[r2SCAN+rVV10] bare AlN(10-10), surface Al atom (bonded to H and 3 N; 0.1 Å below the adsorbate-free surface's top heavy atom) beside intact adsorbed SiH2I2, coverage 1.08 per nm² (remark: at best metastable, as a reacted form is lower): Al-H bond distance = 1.69 Å, smallest bonded Al–N distance = 1.82 Å, maximum bond distance r_max(Al–N) = 1.96 Å